Simulation summary

Within hybrid DFT (HSE06), PSSe2Tl in Immm (in the CsPSSe2 lattice) is found to have a ⟨dNN⟩ of 2.406 angstrom and a mean distance d_avg of the 10 nearest atoms from the Tl site of 3.809 angstrom.
CaCuO2 in P4/mmm (+2% biaxial strain parallel to (100)) was studied in PET-OMAD-S (machine-learned potential), where its minimum optical phonon frequency ω_min at the Γ point (imaginary modes negative) equals 91.51 cm⁻¹.
Within WC, AlC2Sc6Sn in Fm-3m is found to have a density of states within about 0.4 eV of the Fermi energy of 0.356 states/eV per atom.
Within DFT (r2SCAN), Ga2Sb in P6_3/mmc (uniaxial [0001] strain of +2.4%) is found to have a cell volume per atom of 22.3 Å3/atom.